Computed values

Ti₂Hf₃Sr₄KON₉ (space group P4/nmm, #129) by HSE06 → calculated least direct gap 2.08 eV
Ba2Pt (space group Pnma) by r2SCAN → volume 45 Å³/atom